Task: estimate the AM05 result for a neutral nitrogen self-interstitial in N2ScY (space group R3m) (48-atom supercell).
Answer: net spin moment of the cell 0.981 μB and largest spin moment on one atom 0.178 μB

Q: What does r²SCAN give for a nickel dopant on a ruthenium site (site 3 of 3) in Al7RhRu6 (space group P4/mmm) (Ni doping level: 8.33%)?
A: The density of states within about 0.4 eV of the Fermi level is 0.577 states/eV per atom.

Q: What does GGA-PBEsol give for a (11-20) slab of AtOTl3 (space group P6_3/mmc) (film 10.8 angstroms in thickness)?
A: The electron affinity is 3.42 eV.

Q: What does AM05 give for a neutral nitrogen-site vacancy (next to 1 Al and 3 Ga) in Al3AsGaN3 (space group P3m1) (32-atom supercell)?
A: The density of states within about 0.4 eV of the Fermi level is 0.147 states/eV per atom.

Q: What does r²SCAN give for AlO3Y (space group C2/m)?
A: The energy of formation is -3.55 eV/atom.
In the lab, AlO3Y (perovskite, Pnma) shows a formation enthalpy of -1813.4 kJ/mol (298 K).

Q: What does r²SCAN give for AuCu5 (space group P-62m)?
A: The density of states within about 0.2 eV of the Fermi level is 0.302 states/eV per atom.

Task: estimate the r²SCAN result for a neutral Ag-on-Mn antisite in MgAg2MnO4 (space group P2/m) (32-atom cell).
Answer: net spin moment of the cell 9.934 μB and largest spin moment on one atom 2.867 μB

Q: What does r²SCAN give for ordered Ba0.25Sr0.75CdSbBr (space group Pm) (remark: doubtful: it includes the strain energy of another functional's geometry)?
A: The energy of mixing from SrCdSbBr and BaCdSbBr in the R-3m structure is -0.601 meV/atom.

Task: estimate the r²SCAN result for neutral sulfur on the tellurium site (site 4 of 4) in a sheet of Ga6SSeTe4 (60-atom supercell) (remark: doubtful).
Answer: electron affinity 3.68 eV

Q: What does PET-OMat-S (machine-learned potential) give for ordered La2YP0.5Sb2.5 (space group P-1)?
A: The energy of formation is -1.27 eV/atom.

Task: estimate the r2SCAN+D3(BJ) result for Mo3S7TaTe (space group P3m1).
Answer: lattice constant a 3.251 Å and lattice constant c 24.91 Å

Q: What does r²SCAN give for a rhodium dopant on a tin site in tetragonal rutile O2Sn (1 in every 16 substituted) (remark: doubtful)?
A: The calculated widest gap near the Fermi level is 0.619 eV.
Measurements on undoped O2Sn (P42/mnm) find a band gap of 3.5 eV (approximate).

Q: What does r²SCAN give for CoFeRh2Ti8 (space group I4/mmm)?
A: The density is 6.634 g/cm³, the mean distance to the nearest neighbour is 2.625 Å, the lattice constant a is 4.261 Å, the lattice constant c is 19.40 Å, the mean distance from Co to its 8 nearest neighbours is 2.586 Å and the mean distance from Fe to its 8 nearest neighbours is 2.586 Å.

Task: estimate the DD-RSH-CAM result for Cu2GeS3TeZn (space group Cm).
Answer: calculated widest gap near the Fermi level 1.351 eV and calculated gap between filled and empty levels 1.351 eV

Q: What does r²SCAN give for Au8In3La3 (space group P-1)?
A: The density of states within about 0.4 eV of the Fermi level is 0.485 states/eV per atom.

Task: estimate the GGA-PBEsol result for the (110) surface of GeSi2 (space group I41/amd) (8.3 Å film, hydrogen-capped).
Answer: ionization energy 5.00 eV

Task: estimate the HSE06 result for BaNb5O8 (space group P4/m).
Answer: density of states within about 0.4 eV of the Fermi level 0.128 states/eV per atom

Task: estimate the LDA result for ordered Cd0.5Mg0.125Zn0.375O (space group P1) (remark: doubtful: the gap is so narrow that the bands may be inverted).
Answer: mean electron mass 0.06 m_e

Q: What does HSE06 give for Pt6AlIn (space group Fm-3m)?
A: The calculated band gap is 0.00 eV.

Task: estimate the r2SCAN+rVV10 result for a copper dopant on a rhodium site in CoRh2Sc4Zn (space group R-3m) (1 in every 8 substituted).
Answer: density of states within about 0.4 eV of the Fermi level 0.507 states/eV per atom

Q: What does LDA give for face-centered cubic Ru?
A: The density of states within about 0.2 eV of the Fermi level is 1.069 states/eV per atom and the mean Fermi velocity is 6.858 10⁵ m/s.

Q: What does GGA-PBEsol give for a (11-20) slab of ordered Cs0.5Rb0.5LaO2 (space group P-6m2) (film 5.6 angstroms in thickness)?
A: The calculated smallest direct gap is 1.429 eV.

Task: estimate the PET-OMAD-S (machine-learned potential) result for a gallium dopant on a carbon site in B6C (space group R-3m) (1 in every 8 substituted).
Answer: substitution energy 0.37 eV

Task: estimate the r²SCAN result for a (001) slab of Nb2O6Sn (space group C2/c) (film 11.1 angstroms in thickness).
Answer: surface energy 0.78 J/m2